DFT results

Compound; Space group; Theory; E_b (hydrogenic donor) [meV]; Donor Bohr radius [Å]; Effective static dielectric constant seen by a point charge
rhombohedral SrMgTe2; #166; r2SCAN+rVV10; 36.0; 13.6; 14.5